| compound | space group | method | remark | ΔH_mix relative to TiSi3O8 (P3m1) and TiSn3O8 (P3m1) [meV per atom] |
|---|---|---|---|---|
| TiSn2SiO8 | P3m1 | SevenNet-l3i5 (machine-learned potential) | doubtful: the cell and its end members may not have kept one structure | 9.489 |